DFT results

r²SCAN+rVV10//rev-vdW-DF2 run on the reaction Co(CH2CCH2)(CO)2* → Co(CO)2* + CH2CCH2* on Co(0001) (remark: the same calculation in rev-vdW-DF2 missed its lab check; its magnetic state may differ from rev-vdW-DF2's) finished: activation barrier from the adsorbed reactant = 0.35 eV
rev-vdW-DF2 run on the reaction CH3N(CH3)CH2C(CH2)O* + O* → CH3N(CH2)CH2C(CH2)O* + OH* on Cu(111) (remark: this method missed its lab check) finished: activation barrier from the separately adsorbed reactants = 1.08 eV
GGA-PBEsol run on hydroxylated α-Al2O3(0001), with 15.3 bridging OH per nm², band of the O-H stretch of OH bonded to two Al (the lower in wavenumber of 2 such; 2 modes per cell) at the reacting site before the step O-H* + HfCl4 → O-HfCl3* + HCl, 1.4 nm² cell (remark: not checked against measurements) finished: infrared intensity (per cell, field normal to the surface) = 14 km/mol
r²SCAN+rVV10 run on ClF3 adsorbed on dehydrated a-SiO2 with strained, exposed Si sites and a free OH density of 1.4 nm⁻², coverage 0.69 per nm², intact (remark: one small patch, and a learned potential made the glass; the surface is metastable, as it has a lower form; at best metastable, as a reacted form is lower in r2SCAN+rVV10) finished: net Bader charge on the adsorbate = -0.05 e, vacuum level shift on adsorption = 0.13 eV
r²SCAN + Kubo-Greenwood on PBEsol geometries run on Ni2Al3 (space group P-3m1, trigonal), disorder due to antisite defects, long-range order parameter 0.00, where 1 is ordered and 0 random, atoms at rest, averaged over directions (remark: not checked against measurements; the lattice partly rebuilt itself on relaxing; a cell changed shape, which a film might not allow) finished: residual resistivity = 111 μΩ cm
r²SCAN+SOC run on Chevrel phase InMo6Se8 (space group R-3, rhombohedral), r2SCAN structure finished: product ρλ of resistivity and mean free path (constant mean free path, along a) = 47.0 ×10⁻¹⁶ Ω m², product ρλ of resistivity and mean free path (constant mean free path, along c) = 42.5 ×10⁻¹⁶ Ω m², product ρλ of resistivity and mean free path (constant mean free path, from the conductivity's mean over directions) = 45.4 ×10⁻¹⁶ Ω m²
r²SCAN+rVV10 run on W(CO)6 adsorbed on bare anatase TiO2(101), coverage 0.86 per nm², intact finished: deformation energy of the surface = 0.03 eV, deformation energy of the adsorbate = 0.06 eV, interaction energy of the deformed adsorbate and surface = -0.97 eV, nonlocal dispersion term of the adsorption energy = -0.47 eV
HSE06 ΔSCF on r²SCAN+rVV10 geometries run on amorphous Si3N4 with 4.3 NH2 and 4.3 NH per nm², surface Si atom (bonded to 3 N, and to O of the adsorbate; 1.9 Å below the adsorbate-free surface's top heavy atom) beside adsorbed atomic O, coverage 0.86 per nm² (remark: its lab check passed, but had no case like this; one small patch, and a learned potential made the glass; the surface is metastable, as it has a lower form; a bond of the surface opens) finished: core-level Si 2p3/2 binding energy (from the vacuum level of the adsorbate-free surface, calibrated to one measured line) = 105.48 eV, core-level Si 2p3/2 binding-energy shift (relative to the substrate's own line) = 0.21 eV
scalar-relativistic r²SCAN run on isolated neutral Al–S atom pair, lowest electronic state found, classical scattering by the repulsive part of the potential, Al striking S at rest, by laboratory energy (remark: not checked against measurements) finished: nuclear stopping cross section (at 184 eV) = 261 eV Å², nuclear stopping cross section (at 552 eV) = 413 eV Å², nuclear stopping cross section (at 1842 eV) = 637 eV Å², nuclear stopping cross section (at 5525 eV) = 767 eV Å²
harmonic transition-state theory on rev-vdW-DF2 run on MoO2(NH)Cl2* + H* → MoO2(NH)Cl* + HCl* on the Mo/N-terminated β-Mo2N(001) surface (remark: this method missed its lab check on barriers; the program warned about an electronic state; only an estimate, as no saddle converged) finished: log10 of the backward rate constant in s⁻¹ (300 °C, per site at unit coverages) = 2.3
rev-vdW-DF2//r²SCAN+rVV10 run on bare Ru(0001), reaction CoCp(CO)2 → Co(C5H5)(CO)* + CO* (CoCp(CO)2 = dicarbonyl(cyclopentadienyl)cobalt) at a full inhibitor layer of (dimethylamino)trimethylsilane (bound by SiMe3(NMe2) → SiC5H14N* + ½ H2; 1.9 per nm²), less one molecule per cell,, 1.57 nm² cell (remark: not checked against measurements; its electronic state is in doubt) finished: reaction energy (from the separated reactants to the adsorbed products) = -3.03 eV
optB88-vdW on rev-vdW-DF2 geometries run on pristine m-WO3(001), ordered monolayer of the amine C12H27N (R-NH2 → RNH2*, R = dodecyl), 1.84 molecules per nm², 1 per cell (remark: this kind of calculation missed its lab check; such changes were mostly too negative) finished: change in work function on coating (the step in the vacuum level, with no band bending) = -1.28 eV